First-principles data

compound, symmetry, case, theory, remark, ¹⁷⁷Hf isotropic hyperfine parameter a_iso [MHz], ¹⁷⁷Hf dipolar HFC A_dip (A∥ = A_iso + 2A_dip) [MHz]
monoclinic HfO2, P21/c, "Mg on Hf's site next to Nb on Hf's site, charge 0, spin 1/2, about C1 symmetry, nucleus: Hf with 7 O at 2.03 to 2.23 Å, 2.17 Å from the atom with the most spin", DD-PBE0 on HSE06 geometries, this charge is never the stable one; the isotropic part lacks core polarization, -18.6, -0.81